interstitial H near the Al2SiO5/GaN(0001) interface, 3.3 Å into the amorphous Al2SiO5 from interface 2, the N face, (000-1), of GaN against Al2SiO5, bonded to 1 O at charge +1, bonded to 2 Al at charge -1 | DFT-HSE06 (remark: one site in one model; includes a wider rearrangement of the stack; not converged with the cell's size; this method missed its lab check) | defect effective U parameter centered on charge state 0 -4.27 eV
oxygen interstitial close to the amorphous HfO2/amorphous In3GaZn2O8 interface, 4.3 Å into the amorphous In3GaZn2O8 from interface 2, bonded to 2 In + 2 Zn at charge +2, bonded to 3 In + 1 Zn at charge -2 | DFT-r2SCAN (remark: one site in one model; includes a wider rearrangement of the stack; the defect moves or rebonds away from this site; not converged with the cell's size; the same calculation in HSE06 missed its lab check) | defect effective U parameter centered on charge state 0 0.12 eV
Si on C's site near the interface of nitrided SiO2 on the polar faces of 4H-SiC, 0.7 Å into the 4H-SiC from interface 1, the Si face, (0001), of 4H-SiC against nitrided SiO2, at a site bonded to 4 Si | TASK (remark: one site in one model; includes a wider rearrangement of the stack; its rebonding leaves an atom further out short of a bond; the same calculation in HSE06 missed its lab check) | defect effective U parameter centered on charge state +2 1.31 eV
hydrogen interstitial close to the amorphous Al2O3/amorphous Si3N4 interface, 0.5 Å into the amorphous Al2O3 from interface 2, bonded to 1 O at charge +1, bonded to 2 Al at charge -1 | DFT-HSE06 (remark: one site in one model; the H stays a proton, with its electrons on the stack's own atoms; its depth differs with its charge; this method missed its lab check) | defect effective U parameter centered on charge state 0 -1.24 eV
Si3N4/GaN(1-100) interface with a nearby nitrogen vacancy, 4.4 Å into the GaN from interface 2, at a site bonded to 4 Ga | TASK (remark: one site in one model; the same calculation in HSE06 missed its lab check) | defect effective U parameter centered on charge state 0 0.06 eV
V_Ga near the interface of SiO2 on the polar faces of Al0.25Ga0.75N, 5.8 Å into the Al0.25Ga0.75N from interface 1, the metal face, (0001), of Al0.25Ga0.75N against SiO2, at a site bonded to 4 N | DFT-HSE06 (remark: one site in one model; not converged with the cell's size; an unsure charge correction; this method missed its lab check) | defect effective U parameter centered on charge state -1 0.43 eV | defect effective U parameter centered on charge state -2 0.35 eV
HfO2/GaN(0001) interface with a nearby oxygen vacancy, 2.1 Å into the amorphous HfO2 from interface 2, the N face, (000-1), of GaN against HfO2, at a site bonded to 3 Hf | DFT-r2SCAN (remark: one site in one model; a lower structure may be missing; the same calculation in HSE06 missed its lab check) | defect effective U parameter centered on charge state +1 0.45 eV
a Ga vacancy near the interface of pseudomorphic Al0.25Ga0.75N on GaN(0001), 3.5 Å into the Al0.25Ga0.75N from interface 2, the N face, (000-1), of GaN against Al0.25Ga0.75N, at a site bonded to 4 N | TASK (remark: one site in one model; the defect moves or rebonds away from this site; includes a wider rearrangement of the stack; a broken-symmetry spin state; the same calculation in HSE06 missed its lab check) | defect effective U parameter centered on charge state +2 -0.89 eV | defect effective U parameter centered on charge state +1 0.41 eV
a Si vacancy near the interface of nitrided SiO2 on Si0.75Ge0.25(110) strained to Si, 8.5 Å into the Si0.75Ge0.25 from interface 1, at a site bonded to 3 Ge + 1 Si | HISS (remark: one site in one model; the same calculation in HSE06 missed its lab check) | defect effective U parameter centered on charge state +1 0.26 eV | defect effective U parameter centered on charge state 0 0.56 eV | defect effective U parameter centered on charge state -1 0.43 eV | defect effective U parameter centered on charge state -2 0.23 eV
N_O substitutional defect near the Al2O3/GaN(0001) interface, 4.7 Å into the amorphous Al2O3 from interface 1, the Ga face, (0001), of GaN against Al2O3, at a site bonded to 3 Al | DFT-HSE06 (remark: one site in one model; this method missed its lab check) | defect effective U parameter centered on charge state 0 0.86 eV
Hf on Si's site near the interface of monoclinic HfO2(001) on amorphous SiO2, 0.9 Å into the amorphous SiO2 from interface 2, at a site bonded to 4 O | HISS (remark: one site in one model; the same calculation in HSE06 missed its lab check) | defect effective U parameter centered on charge state -1 0.79 eV
Ge_Ga near the a-Al2O3/a-InGa3Zn2O8 interface, 0.6 Å into the amorphous InGa3Zn2O8 from interface 1, at a site bonded to 4 O | DFT-HSE06 (remark: one site in one model; this method missed its lab check) | defect effective U parameter centered on charge state 0 -1.30 eV
O interstitial in amorphous Ga-Zn-O (Ga:Zn = 5:1), at a site where it rests at charge 0 as a peroxide ion, with O bonded to Ga at 1.89 Å, and O bonded to Ga at 1.93 Å, Ga at 1.96 Å | DFT-r2SCAN (remark: a learned potential made the glass; not checked against measurements, and a related check on crystals missed; a single hole may be bound too weakly; one site in one model; a lower form of another sort isn't counted) | defect correlation energy U_eff -0.88 eV
In on As's site near the interface of HfO2 on In-terminated InAs(001), 1.1 Å into the InAs from interface 2, the lower cation-terminated (001) face of InAs against HfO2, at a site bonded to 4 In | DFT-HSE06 (remark: one site in one model; includes a wider rearrangement of the stack; its depth differs with its charge; this method missed its lab check) | defect effective U parameter centered on charge state 0 0.46 eV
an O vacancy near the interface of HfSiO4 on Si(001), 7.1 Å into the amorphous HfSiO4 from interface 1, the upper (001) face of Si against HfSiO4, at a site bonded to 2 Hf + 1 Si | DFT-r2SCAN (remark: one site in one model; a nearby site is lower; a lower state of another sort isn't counted; not converged with the cell's size; a lower structure may be missing; the same calculation in HSE06 missed its lab check) | defect effective U parameter centered on charge state +1 -1.64 eV
Ge-site vacancy close to the SiO2/Si0.25Ge0.75(001) interface with relaxed Si0.25Ge0.75, 6.1 Å into the Si0.25Ge0.75 from interface 2, at a site bonded to 3 Ge + 1 Si | HISS (remark: one site in one model; a nearby site is lower; a lower state of another sort isn't counted; the same calculation in HSE06 missed its lab check) | defect effective U parameter centered on charge state -1 0.50 eV | defect effective U parameter centered on charge state -2 0.33 eV | defect effective U parameter centered on charge state -3 0.26 eV